PBEsol predicts that dysprosium magnesium thorium sulfide (Dy₃MgThS₇) (space group Cm, no. 8) has a ρ of 6.21 g/cm^3 and a N(E_F) of 0.17 per eV per atom. PBEsol predicts that the Au-Zn-Ga compound Au₃ZnGa₃ (space group R3m, no. 160) has a ρ of 11.63 g/cm^3, an energy relative to competing phases of 83 meV/atom and a N(E_F) of 0.33 per eV per atom. r2SCAN+rVV10 predicts that yttrium aluminum nitride (YAl₃N₄) (space group Cm, no. 8) has a ρ of 3.86 g/cm^3, an energy relative to competing phases of 282 meV/atom and a cohesive energy E_c of 5.83 eV/atom. r2SCAN+rVV10 gives LiAsSeS (space group Cc, no. 9) a ρ of 3.81 g/cm^3, an energy relative to competing phases of 27 meV/atom and a cohesive energy E_c of 3.28 eV/atom. r2SCAN+rVV10 gives MgAlSbTe (space group Pmn2₁, no. 31) a ρ of 4.00 g/cm^3, an energy relative to competing phases of 49 meV/atom and a cohesive energy E_c of 3.30 eV/atom. r2SCAN gives tantalum iron boride (TaFeB₃) (space group Cmcm, no. 63) a ρ of 10.22 g/cm^3, an energy relative to competing phases of 37 meV/atom, a cohesive energy E_c of 6.77 eV/atom and a N(E_F) of 0.29 per eV per atom. r2SCAN predicts that CuSbSe (space group Pmn2₁, no. 31) has a ρ of 6.84 g/cm^3, an energy relative to competing phases of 62 meV/atom, a cohesive energy E_c of 3.09 eV/atom and a N(E_F) of 0.34 per eV per atom. r2SCAN predicts that Lu3ZrN4 (space group C2/m) has a ρ of 10.86 g/cm^3, an energy relative to competing phases of -1 meV/atom, a cohesive energy E_c of 6.79 eV/atom and a N(E_F) of 0.14 per eV per atom. r2SCAN predicts that Ba₂Sr₃P₃H (space group P6₃cm, no. 185) has a ρ of 4.07 g/cm^3, an energy relative to competing phases of 28 meV/atom and a cohesive energy E_c of 3.59 eV/atom. r2SCAN+rVV10 predicts that magnesium vanadium sulfide (MgVS₂) (space group R3̄m, no. 166) has a ρ of 3.47 g/cm^3, an energy relative to competing phases of 65 meV/atom and a cohesive energy E_c of 4.68 eV/atom. r2SCAN predicts that KBaSnNbO₆ (space group F4̄3m, no. 216) has a ρ of 5.98 g/cm^3, an energy relative to competing phases of -9 meV/atom and a cohesive energy E_c of 5.59 eV/atom. r2SCAN gives titanium molybdenum nitride (TiMoN₂) (space group R3̄m, no. 166) a ρ of 7.32 g/cm^3, an energy relative to competing phases of 159 meV/atom, a cohesive energy E_c of 6.06 eV/atom and a N(E_F) of 0.50 per eV per atom. r2SCAN+U gives GaTiSbO₆ (space group P4₂nm, no. 102) a ρ of 5.80 g/cm^3 and an energy relative to competing phases of 7 meV/atom. r2SCAN predicts that WAlB MAB phase has a ρ of 10.64 g/cm^3, an energy relative to competing phases of -20 meV/atom, a cohesive energy E_c of 6.24 eV/atom and a N(E_F) of 0.19 per eV per atom. r2SCAN gives strontium bismuth cadmium oxide (Sr₂BiCdO₆) (space group P2₁/c, no. 14) a ρ of 6.74 g/cm^3, an energy relative to competing phases of 71 meV/atom, a cohesive energy E_c of 4.24 eV/atom and a N(E_F) of 0.45 per eV per atom. r2SCAN predicts that Fe2CoPd (space group Fm-3m) has a ρ of 8.98 g/cm^3, an energy relative to competing phases of 170 meV/atom, a cohesive energy E_c of 4.54 eV/atom and a N(E_F) of 1.27 per eV per atom. r2SCAN gives MnAl2 (space group I4/mmm) a ρ of 4.27 g/cm^3 and a cohesive energy E_c of 3.69 eV/atom. r2SCAN+rVV10 gives Mg₂InSbTe₂ (space group P6₃mc, no. 186) a ρ of 4.40 g/cm^3, an energy relative to competing phases of 38 meV/atom and a cohesive energy E_c of 3.06 eV/atom. r2SCAN+U gives cesium copper tungsten oxide (Cs₂Cu₂W₃O₁₂) (space group P2₁2₁2₁, no. 19) a ρ of 5.79 g/cm^3 and an energy relative to competing phases of 76 meV/atom. HSE06 gives Cs₂Hg₂ZnSnSb₄ (space group P4₂/mcm, no. 132) a ρ of 6.33 g/cm^3 and an energy relative to competing phases of 103 meV/atom. r2SCAN gives Ag₂SiTe₃ (space group Cc, no. 9) a ρ of 5.71 g/cm^3, an energy relative to competing phases of 11 meV/atom and a cohesive energy E_c of 2.97 eV/atom. r2SCAN+rVV10 predicts that barium gallium telluride (BaGa₂Te₄) (space group P4/nbm, no. 125) has a ρ of 5.38 g/cm^3, an energy relative to competing phases of -48 meV/atom and a cohesive energy E_c of 3.55 eV/atom. PBEsol predicts that SrLa₂Si₂S₂ (space group R3̄m, no. 166) has a ρ of 4.89 g/cm^3, an energy relative to competing phases of -11 meV/atom and a N(E_F) of 0.27 per eV per atom. r2SCAN+rVV10 gives Si3As4O12 (space group P1) a ρ of 3.51 g/cm^3 and a cohesive energy E_c of 5.27 eV/atom.